TlHSnF6 in P1
functional: SevenNet-0 (machine-learned potential)
bulk modulus B0: 9 GPa

In3BN4 in P-43m
functional: LDA
bulk modulus B0: 182 GPa

NbVTa2 in Fm-3m
functional: HSE06
bulk modulus B0: 198 GPa

C4F12P2 in P-1
functional: HSE06+D3(BJ)
bulk modulus B0: 6 GPa

Pb4CdTe5 in I4/mmm
functional: MACE-MPA-0 (machine-learned potential)
bulk modulus B0: 38 GPa

Lu6TaO12 in R-3
functional: MACE-MPA-0 (machine-learned potential)
bulk modulus B0: 156 GPa

RbLiI2O6 in Pm
functional: PBEsol
bulk modulus B0: 16 GPa

HfSn3S3Se5 in P3m1
functional: rVV10
bulk modulus B0: 35 GPa

TiNb2Rh3 in P4/mmm
functional: SevenNet-l3i5 (machine-learned potential)
bulk modulus B0: 222 GPa

LaLiZn2Al in Imm2
functional: PET-OMat-S (machine-learned potential)
bulk modulus B0: 49 GPa

NbPdGa in P63/mmc
functional: HSE06
bulk modulus B0: 181 GPa

Mg5Cu3 in Cmmm
functional: PBEsol
bulk modulus B0: 62 GPa